oxygen vacancy (V_O) in the vicinity of the Al2O3/In0.5Ga0.5As(110) interface (0.8 Å into the amorphous Al2O3 from interface 2, the lower (110) face of In0.5Ga0.5As against Al2O3, at a site bonded to 2 Al + 1 Ga, Fermi level at the VBM of In0.5Ga0.5As, against O2 molecules) was studied in r²SCAN (remark: one site in one model; not converged with the cell's size; not checked against measurements), where its formation energy (charge -2) equals 7.39 eV. Within r²SCAN, interstitial In atom in the vicinity of the a-Al2O3/a-InGa3Zn2O8 interface (5.7 Å into the amorphous InGa3Zn2O8 from interface 2, bonded to 6 O at charge +3, bonded to 1 In + 3 O at charge +1, Fermi level at the VBM of amorphous InGa3Zn2O8, against tetragonal In) (remark: one site in one model; not converged with the cell's size; not checked against measurements) is found to have a formation energy (charge +3) of -5.63 eV. Zr(CH3)F3 adsorbate on D0₂₃-type ZrAl3(110), Al termination was studied in rev-vdW-DF2 (remark: this method missed its lab check), where its formation energy (against Zr(s), CH4(g), HF(g) and H2(g)) equals -6.28 eV. c-C(O)CCH2CHCHCCHCH/Rh(100) was studied in r2SCAN+rVV10//rev-vdW-DF2 (remark: the same calculation in rev-vdW-DF2 missed its lab check), where its formation energy (against H2O(g), CH4(g) and H2(g)) equals 8.46 eV. a near-interface V_C at SiO2/4H-SiC(1-100) (1.2 Å into the 4H-SiC from interface 2, at a site bonded to 4 Si, Fermi level at the VBM of 4H-SiC, against graphite) was studied in HISS (remark: one site in one model; not converged with the cell's size; not checked against measurements), where its formation energy (charge +2) equals 1.69 eV. Within DD-PBE0, a single Cl-for-O substitution in an amorphous InGaZnO4 model obtained by cooling at 270 K ps⁻¹ (originally four-coordinate O site, 1.84 Å to Ga, 2.05 Å to Zn, 2.14 Å to In, 2.18 Å to Zn, Fermi level at the bottom of the conduction band, ½Cl2 and ½O2 as references) (remark: a learned potential made the glass; not checked against measurements; one site in one model; includes a lasting rearrangement of the glass) is found to have a formation energy (charge +1) of 2.58 eV. Within optB88-vdW//rev-vdW-DF2, SiH2CH3 adsorbed on an IrSi(011) slab (axes b < a < c), Si-terminated and precovered with 7.6 Si per nm² (simulation cell of 1.57 nm² in the surface plane) (remark: the same calculation in rev-vdW-DF2 missed its lab check on clean surfaces) is found to have a formation energy (against CH4(g), SiH4(g) and H2(g)) of -0.58 eV and a change in adsorption energy from the clean surface (positive if weaker) of 0.61 eV. the HCO adsorbate on Mo(321) precovered with acetylacetonate (acac) at an areal density of 1.8 nm⁻² (1.67 nm² cell, acac: acetylacetonate) was studied in r2SCAN+rVV10//rev-vdW-DF2 (remark: the same calculation in rev-vdW-DF2 missed its lab check on clean surfaces; the layer has a lower arrangement that the search missed), where its formation energy (against CH4(g), H2O(g) and H2(g)) equals 0.19 eV. Within r2SCAN+rVV10//rev-vdW-DF2, atomic oxygen adsorbed on the Si-terminated (110) surface of Mo3Si with 3.0 preadsorbed CO per nm² (simulation cell of 1.35 nm² in the surface plane) (remark: the same calculation in rev-vdW-DF2 missed its lab check on clean surfaces) is found to have a formation energy (against H2O(g) and H2(g)) of -0.73 eV and a change in adsorption energy from the clean surface (positive if weaker) of -0.13 eV. Within DD-PBE0, an O vacancy with one H inside, in amorphous InTaO (cation ratio In:Ta = 5:1) (site-averaged, Fermi level at the conduction band minimum (n-type limit), ½O2 and ½H2 references) (remark: a learned potential made the glass; not checked against measurements; single trapped electrons weren't searched, and may be lower in hybrids; at some sites another trap is over 1 eV lower) is found to have a formation energy (charge -1) of 4.30 eV. a near-interface H_i at the GaN(0001)/HfO2 interface (1.1 Å into the amorphous HfO2 from interface 1, the Ga face, (0001), of GaN against HfO2, bonded to 1 O at charge +1, bonded to 1 Ga + 1 Hf at charge -1, Fermi level at the VBM of GaN, against H2 molecules) was studied in HSE (remark: one site in one model; the H stays a proton, with its electrons on the stack's own atoms; not checked against measurements), where its formation energy (charge 0) equals 2.31 eV. Within optB88-vdW//rev-vdW-DF2, NH2 adsorbed on Ru/Si-terminated CsCl-type RuSi(110) precovered with 6.2 N per nm² (0.97 nm² cell) (remark: the same calculation in rev-vdW-DF2 missed its lab check on clean surfaces; the surface itself rearranges; an adsorbed state may be short-lived) is found to have a formation energy (against NH3(g) and H2(g)) of -0.73 eV and a change in adsorption energy from the clean surface (positive if weaker) of -0.37 eV. Within r2SCAN+rVV10//rev-vdW-DF2, N(CH3)2 on the (101) face of Al/Cu-terminated θ-CuAl2 (remark: the same calculation in rev-vdW-DF2 missed its lab check) is found to have a formation energy (against CH4(g), NH3(g) and H2(g)) of 0.84 eV. cyclo[C(CH2CH3)(Si)CHCHCHCH]* on Co/Si-terminated CoSi2(110) was studied in r2SCAN+rVV10//rev-vdW-DF2 (remark: the same calculation in rev-vdW-DF2 missed its lab check), where its formation energy (against CH4(g), SiH4(g) and H2(g)) equals 6.57 eV. Within RPBE//rev-vdW-DF2, Rh(C2H4)2 adsorbed on Al/Rh-terminated RhAl(110) precovered with 5.9 AlCl per nm² (1.01 nm² cell) (remark: the same calculation in rev-vdW-DF2 missed its lab check on clean surfaces) is found to have a formation energy (against Rh(s), CH4(g) and H2(g)) of 4.61 eV and a change in adsorption energy from the clean surface (positive if weaker) of 0.29 eV. Rh(CH2CHCH2) on MnP-type RhSi(011) (axes b < a < c), Si termination, precovered with 6.3 Cl per nm² (simulation cell of 1.58 nm² in the surface plane) was studied in optB88-vdW//rev-vdW-DF2 (remark: the same calculation in rev-vdW-DF2 missed its lab check on clean surfaces), where its formation energy (against Rh(s), CH4(g) and H2(g)) equals 2.11 eV and its change in adsorption energy from the clean surface (positive if weaker) equals 0.05 eV. interstitial O atom in the vicinity of the a-HfO2/a-SiO2 interface (1.0 Å into the amorphous HfO2 from interface 2, bonded to 2 Hf + 1 O at charge +2, bonded to 2 Hf + 1 Si at charge -2, Fermi level at the VBM of amorphous HfO2, against O2 molecules) was studied in HSE (remark: one site in one model; the defect moves or rebonds away from this site; not checked against measurements), where its formation energy (charge 0) equals 0.53 eV and its formation energy (charge -1) equals 3.16 eV. Within optB88-vdW//rev-vdW-DF2, atomic H adsorbed on Al/Co-terminated CoAl(110) precovered with 17.6 Co per nm² (0.91 nm² cell) (remark: the same calculation in rev-vdW-DF2 missed its lab check on clean surfaces) is found to have a formation energy (against H2(g)) of -0.59 eV and a change in adsorption energy from the clean surface (positive if weaker) of 0.08 eV. Within rev-vdW-DF2, SiH3 at Ni-terminated Ni2Si(100) (δ phase, b < a < c axis convention) precovered by 2.9 CH2CHCH2 per nm² (simulation cell of 1.05 nm² in the surface plane) (remark: this method missed its lab check on clean surfaces; the layer rearranges into a higher form than its reference, and a lower one may exist) is found to have a formation energy (against SiH4(g) and H2(g)) of -1.10 eV and a change in adsorption energy from the clean surface (positive if weaker) of 0.77 eV. P vacancy near the pseudomorphic In0.5Ga0.5P/GaAs(001) interface (6.3 Å into the In0.5Ga0.5P from interface 1, at a site bonded to 2 Ga + 2 In, Fermi level at the VBM of GaAs, against black P) was studied in HISS (remark: one site in one model; includes a wider rearrangement of the stack; not checked against measurements), where its formation energy (charge -3) equals 7.58 eV. Within r2SCAN+rVV10//rev-vdW-DF2, Al(CH2CHCH2)(CH3) on the Al-terminated (100) surface of NiAl (remark: the same calculation in rev-vdW-DF2 missed its lab check; some starts fell apart, so it may be short-lived) is found to have a formation energy (against Al(s), CH4(g) and H2(g)) of 2.28 eV. Within HSE, missing N atom near the interface of amorphous Al2O3 with amorphous Si3N4 (a-Si3N4, 4.1 Å from interface 2, 2-Si-bonded site, EF at a-Si3N4 VBM, chemical potential from the N2 molecule) (remark: one site in one model; not checked against measurements) is found to have a formation energy (charge +1) of -0.32 eV, a formation energy (charge 0) of 2.61 eV and a formation energy (charge -1) of 5.59 eV. SiHI2 on Ni/Si-terminated NiSi(111) + 0.6 iPr-dad/nm² precoverage (1.54 nm² cell, iPr-dad: 1,4-diisopropyl-1,4-diazabutadiene) was studied in rev-vdW-DF2 (remark: this method missed its lab check on clean surfaces), where its formation energy (against HI(g), SiH4(g) and H2(g)) equals -2.78 eV. Within HSE, C on Si's site near the interface of pseudomorphic Si0.75Ge0.25 on Si(001) (2.1 Å into the Si0.75Ge0.25 from interface 1, at a site bonded to 4 Si, Fermi level at the VBM of Si0.75Ge0.25, against graphite and Si) (remark: one site in one model; not checked against measurements) is found to have a formation energy (charge 0) of 1.56 eV.